DFT results

| compound | space group | system | lab value | method | remark | result |
|---|---|---|---|---|---|---|
| WRu2IrO8 | Cmmm, no. 65 | neutral O vacancy (next to 2 Ru and 1 W), 24-atom simulation cell | - | DFT-PBEsol | - | average nearest-neighbor outward relaxation at the defect site -0.123 Å; maximum host-atom displacement 0.136 Å |
| Ta3Al2SiC5 | P1, no. 1 | - | - | RPBE | - | heat of formation -0.01 eV per atom |
| Al3N2P | Imm2, no. 44 | (100) facet, 10.0 Å slab | - | LAK | doubtful: it includes the strain energy of another functional's geometry | surface energy σ 1.17 J m-2 |
| RbAuI2Br | P-1 | - | - | DFT-PBE | doubtful: it includes the strain energy of another functional's geometry | E_mix (ref. RbAuI3 and RbAuBr3, both C2/m) 3.187 meV atom⁻¹ |
| Ge2Bi2Se2Te3 | Cm, no. 8 | - | - | DFT-PBEsol | - | mean nearest-neighbour distance of Se 2.575 Å |
| H5AsP2O10 | P-1 | - | - | DFT (LDA) | - | E_mix (ref. H5As3O10 and H5P3O10, both P-1) -42.31 meV atom⁻¹ |
| wurtzite H4NF | - | (10-10) facet, 7.5 Å slab | - | DFT (r2SCAN) | - | E_vac − E_CBM 0.66 eV |
| α-quartz GeO2 | P3_221, no. 154 | (0001) facet, 5.7 Å slab | - | rigid-ion Morse (force field) | - | surface energy σ 2.29 J m-2 |
| Ti | Fm-3m | (111) surface, 4.7 Å film | Ti (P63/mmc): mean surface energy 1.7 J/m² | CHGNet 0.3.0 (machine-learned potential) | - | surface energy σ 0.64 J m-2 |
| Ag2F | P-3m1, no. 164 | N at the F position, site fraction 1/9 | - | WC | doubtful | DOS near E_F (about ±0.4 eV) 0.196 states/eV per atom |
| W2Mo2SSe7 | P3m1 | neutral S interstitial, 36-atom cell, from the pure elements | - | DFT (LDA) | doubtful: it includes the strain energy of another functional's geometry | formation energy E_f 1.07 eV |
| TiWO5 | Pmn2_1, no. 31 | - | - | DFT (r2SCAN) | - | heat of formation -2.65 eV per atom |